Simulation summary

Ba2SeS2 (#36) by PBEsol (remark: doubtful) → hole mass (harmonic mean over directions) 0.546 m_e
ScAlN2 (R3m), at 4 GPa by LDA (remark: doubtful) → hole mass (harmonic mean over directions) 3.641 m_e
P4O2S2TeSe (#8) by PBEsol → hole mass (harmonic mean over directions) 0.381 m_e
Fr2RbBiH3F3 (#42) by N12 → hole mass (harmonic mean over directions) 1.099 m_e
Rb3Cr3Se5S (#8) by PBEsol → hole mass (harmonic mean over directions) 1.814 m_e, shear modulus (Hill average) 29.16 GPa, Young's modulus (Hill average) 73.30 GPa, highest zone-centre vibration of the computed cell 276.3 cm⁻¹, largest spin moment on one atom 2.915 μB, energy of mixing from RbCrSe2 and RbCrS2 in the R3m structure 2.424 meV/atom
Rb2AgNbO4 (#121) by r2SCAN → hole mass (harmonic mean over directions) 2.057 m_e, elastic constant C11 44.73 GPa, elastic constant C12 41.02 GPa, elastic constant C13 35.98 GPa, elastic constant C33 94.69 GPa
RbLiMgO2 (#12) by AM05 (remark: doubtful) → hole mass (harmonic mean over directions) 3.206 m_e
HfTi2FeOs2Al6 (#44) by vdW-DF-cx (remark: doubtful) → hole mass (harmonic mean over directions) 0.642 m_e
ZnAl2Se3Te (#1) by LDA (remark: doubtful) → hole mass (harmonic mean over directions) 0.349 m_e
Sc3InO4Cl2Br2 (#42) by SCAN+rVV10 (remark: doubtful) → hole mass (harmonic mean over directions) 1.641 m_e
GaAl4P5 (#119) by PBEsol → hole mass (harmonic mean over directions) 0.318 m_e, shear modulus (Hill average) 47.01 GPa, Young's modulus (Hill average) 119.4 GPa, elastic constant C11 158.7 GPa, elastic constant C12 36.13 GPa
KRhS2 (R-3m) by r2SCAN (remark: doubtful: the gap is so narrow that the bands may be inverted) → hole mass (harmonic mean over directions) 1.409 m_e
Al5P3Se3 (#25) by r2SCAN → hole mass (harmonic mean over directions) 0.838 m_e, highest zone-centre vibration of the computed cell 459.7 cm⁻¹
InAl4Sb5 (#8) by PBEsol → hole mass (harmonic mean over directions) 0.163 m_e, shear modulus (Hill average) 27.18 GPa, Young's modulus (Hill average) 69.32 GPa, Poisson's ratio (Hill average) 0.275, Vickers hardness (empirical estimate) 4.104 GPa
LiCa2NTe (#123) by PBEsol (remark: doubtful: the gap is so narrow that the bands may be inverted) → hole mass (harmonic mean over directions) 0.304 m_e
Ti4Pt4Ge3Si (#38) by PBEsol → hole mass (harmonic mean over directions) 0.671 m_e, shear modulus (Hill average) 66.51 GPa, Young's modulus (Hill average) 176.5 GPa, Poisson's ratio (Hill average) 0.327, longitudinal speed of sound in a polycrystal 5.128 km/s
Rb2SeBr4I2 (#12) by BEEF-vdW (remark: doubtful) → hole mass (harmonic mean over directions) 1.371 m_e
titanium orthosilicate (TiSiO4) (#216) by LDA (remark: doubtful) → hole mass (harmonic mean over directions) 1.600 m_e
Rb2TiBr4I2 (#12) by mTASK (remark: doubtful) → hole mass (harmonic mean over directions) 1.389 m_e
MnNi2O6 (#162) by rVV10 → hole mass (harmonic mean over directions) 3.240 m_e, shear modulus (Hill average) 43.30 GPa, Young's modulus (Hill average) 109.1 GPa, elastic constant C11 329.5 GPa, elastic constant C12 81.02 GPa, elastic constant C13 22.08 GPa
BeMg3SeTe3 (#156) by PBEsol → hole mass (harmonic mean over directions) 0.444 m_e, shear modulus (Hill average) 15.00 GPa, Young's modulus (Hill average) 40.25 GPa, elastic constant C11 61.86 GPa, elastic constant C12 31.32 GPa
Ga4Al2As3P3 (P3m1) by r2SCAN → hole mass (harmonic mean over directions) 0.266 m_e
BaCaZnSe3 (#63) by MVS → hole mass (harmonic mean over directions) 0.581 m_e
FrYTe2 (#194) by r2SCAN → hole mass (harmonic mean over directions) 0.467 m_e